Simulation summary

bare amorphous InGaZnO4, C atom (bonded to O and Co; C-O 1.14 Å, C-Co 1.76 Å; one of 5 alike) of intact adsorbed dicobalt hexacarbonyl tert-butylacetylene, coverage 0.86 per nm²; PBEsol ΔSCF on r2SCAN+rVV10 geometries (remark: its lab check passed, but had no case like this; one small patch, and a learned potential made the glass; less sure, as electrons probably drifted into a level that the hole pulls down); C 1s binding energy (referenced to the vacuum level of the adsorbate-free surface, calibrated to one measured line): 293.17 eV
bare (0001)-oriented ruthenium surface, C atom (in C2H6ClSi; bonded to 3 H and Si) of reacted SiMe2Cl2 (split into C2H6ClSi (on Ru) and Cl (on Ru)), coverage 0.99 per nm²; PBEsol ΔSCF on r2SCAN+rVV10 geometries (remark: its lab check passed, but had no case like this; other products may be lower); C 1s core-electron binding energy (CEBE) from E_F on a scale anchored to one measured line: 283.79 eV
bare Ir(111), C atom (bonded to 3 H and N; one of 8 alike) of intact adsorbed Zr(NMe2)4, coverage 0.98 per nm²; r2SCAN ΔSCF on r2SCAN+rVV10 geometries (remark: its lab check passed, but had no case like this); C 1s core-electron binding energy (CEBE) from E_F on a scale anchored to one measured line: 284.64 eV
amorphous SiO2 with 4.1 Si-CH3 per nm², surface C atom (bonded to 3 H, and to C of the adsorbate; 1.3 Å above the adsorbate-free surface's top heavy atom) beside reacted 3-hexyne (turned into C7H13 (with CH3 from the slab, on Si)), coverage 0.69 per nm²; r2SCAN ΔSCF on r2SCAN+rVV10 geometries (remark: its lab check passed, but had no case like this; one small patch, and a learned potential made the glass; other products may be lower); C 1s binding energy (referenced to the vacuum level of the adsorbate-free surface, calibrated to one measured line): 289.73 eV
gaseous acetaldehyde (MeCHO), C atom (bonded to H, O and C), isolated molecule; PBEsol ΔSCF on r2SCAN+rVV10 geometries; C 1s binding energy (referenced to the vacuum level, calibrated to one measured line): 294.02 eV; C 1s binding energy shift relative to C bonded to 4 H in gas-phase CH4: 3.18 eV
gaseous toluene, C atom (bonded to H and 2 C; the 2nd highest in binding energy of 3 such), isolated molecule; RPBE ΔSCF on r2SCAN+rVV10 geometries; C 1s binding energy (referenced to the vacuum level, calibrated to one measured line): 289.98 eV; C 1s binding energy shift relative to C bonded to 4 H in gas-phase CH4: -0.87 eV
amorphous Al2O3 with 7.2 OH per nm², C atom (bonded to H, 2 C and Ru; one of 5 alike) of intact adsorbed RuCpEt(CO)2, coverage 0.90 per nm²; HSE06 ΔSCF on r2SCAN+rVV10 geometries (remark: its lab check passed, but had no case like this; one small patch, and a learned potential made the glass; the surface is metastable, as it has a lower form); C 1s binding energy (referenced to the vacuum level of the adsorbate-free surface, calibrated to one measured line): 290.37 eV
bare (110)-oriented molybdenum surface, C atom (in C8H13Pt; bonded to H and 2 C, and to 3 Mo of the surface; one of 2 alike) of the adsorbed product of the step Pt(MeCp)Me3 → Pt(MeCp)Me2* + Me*, coverage 0.89 per nm²; RPBE ΔSCF on r2SCAN+rVV10 geometries (remark: its lab check passed, but had no case like this; the product may have lower forms); C 1s core-electron binding energy (CEBE) from E_F on a scale anchored to one measured line: 284.37 eV
β-Si3N4(0001) with 6.0 NH2 and 6.0 NH per nm², C atom (in C8H11O2Si; bonded to 2 C and Si) of the adsorbed product of the step N-H* + SiPh(OMe)3 → N-SiPh(OMe)2* + MeOH, coverage 0.67 per nm²; HSE06 ΔSCF on r2SCAN+rVV10 geometries (remark: its lab check passed, but had no case like this; the product may have lower forms); C 1s binding energy (referenced to the vacuum level of the adsorbate-free surface, calibrated to one measured line): 288.56 eV
bare Si(100), with buckled dimers (p(2×2)), C atom (in CH3; bonded to 3 H, and to Si of the surface) of reacted AlMe2(OiPr) (split into C4H10AlO (on Si) and CH3 (on Si)), coverage 0.85 per nm²; r2SCAN ΔSCF on r2SCAN+rVV10 geometries (remark: its lab check passed, but had no case like this; other products may be lower); C 1s binding energy (referenced to the vacuum level of the adsorbate-free surface, calibrated to one measured line): 289.04 eV
hydroxylated monoclinic HfO2(-111), with 2.3 terminal OH and 2.3 bridging OH per nm², C atom (bonded to H and 2 C; one of 5 alike) of intact adsorbed PhSH, coverage 0.76 per nm²; PBEsol ΔSCF on r2SCAN+rVV10 geometries (remark: its lab check passed, but had no case like this); C 1s binding energy (referenced to the vacuum level of the adsorbate-free surface, calibrated to one measured line): 289.75 eV
bare (0001)-oriented cobalt surface, C atom (in C6H5S; bonded to H and 2 C, and to Co of the surface; C-C 1.43 to 1.44 Å, C-surface Co 2.04 Å; one of 2 alike) of reacted PhSH (split into C6H5S (on Co) and H (on Co)), coverage 1.19 per nm²; r2SCAN ΔSCF on r2SCAN+rVV10 geometries (remark: its lab check passed, but had no case like this; other products may be lower); C 1s core-electron binding energy (CEBE) from E_F on a scale anchored to one measured line: 284.29 eV
hydroxylated bixbyite In2O3(111), with 3.4 bridging OH per nm², C atom (in C2H5S; bonded to 2 H, C and S) of reacted EtSH (split into C2H5S (on In) and H (on O)), coverage 0.56 per nm²; r2SCAN ΔSCF on r2SCAN+rVV10 geometries (remark: its lab check passed, but had no case like this; other products may be lower); C 1s binding energy (referenced to the vacuum level of the adsorbate-free surface, calibrated to one measured line): 289.55 eV
pristine p(2×2)-reconstructed Ge(100) with buckled dimers, C atom (in C2H6N; bonded to 3 H and N; one of 2 alike) of the adsorbed product of the step SiMe3(NMe2) → SiMe3* + NMe2*, coverage 0.78 per nm²; PBEsol ΔSCF on r2SCAN+rVV10 geometries (remark: its lab check passed, but had no case like this; the product may have lower forms); C 1s binding energy (referenced to the vacuum level of the adsorbate-free surface, calibrated to one measured line): 289.77 eV
bare (110)-oriented tungsten surface, C atom (in C6H5S; bonded to H and 2 C, and to W of the surface; C-C 1.44 Å, C-surface W 2.53 Å; one of 2 alike) of reacted PhSH (split into C6H5S (on W) and H (on W)), coverage 0.88 per nm²; RPBE ΔSCF on r2SCAN+rVV10 geometries (remark: its lab check passed, but had no case like this; other products may be lower); C 1s core-electron binding energy (CEBE) from E_F on a scale anchored to one measured line: 284.76 eV
diamond(111), with one H on each top C atom, surface C atom (bonded to 4 C; 0.5 Å below the surface's top heavy atom; one of 16 alike); PBEsol ΔSCF on r2SCAN+rVV10 geometries; C 1s binding energy (referenced to the vacuum level, calibrated to one measured line): 288.56 eV; carbon 1s core-electron binding energy shift (ΔCEBE) from the same level in the substrate: 0.19 eV
gaseous 1-methylcyclopentadiene (MeCpH), C atom (bonded to H and 2 C; C-C 1.35 to 1.46 Å; the higher in binding energy of 2 such), isolated molecule; HSE06 ΔSCF on r2SCAN+rVV10 geometries; C 1s binding energy (referenced to the vacuum level, calibrated to one measured line): 290.20 eV; C 1s binding energy shift relative to C bonded to 4 H in gas-phase CH4: -0.65 eV
clean NiSi(010) (Pnma setting, b the shortest axis), C atom (bonded to 3 H and C; one of 2 alike) of intact adsorbed HNEt2, coverage 0.89 per nm²; PBEsol ΔSCF on r2SCAN+rVV10 geometries (remark: its lab check passed, but had no case like this; the thin slab distorts; the surface is metastable, as it has a lower form; the hole is probably overscreened in this small cell); C 1s core-electron binding energy (CEBE) from E_F on a scale anchored to one measured line: 285.36 eV
pristine AlN (10-10) facet, C atom (in C3H9Si; bonded to 3 H and Si; one of 2 alike) of the adsorbed product of the step SiMe3(NMe2) → SiMe3* + NMe2*, coverage 1.08 per nm²; PBEsol ΔSCF on r2SCAN+rVV10 geometries (remark: its lab check passed, but had no case like this; the product may have lower forms); C 1s binding energy (referenced to the vacuum level of the adsorbate-free surface, calibrated to one measured line): 288.73 eV
gaseous tetraethylgermane (GeEt4), C atom (bonded to 2 H, C and Ge; one of 4 alike), isolated molecule; PBEsol ΔSCF on r2SCAN+rVV10 geometries; C 1s binding energy (referenced to the vacuum level, calibrated to one measured line): 289.73 eV; C 1s binding energy shift relative to C bonded to 4 H in gas-phase CH4: -1.11 eV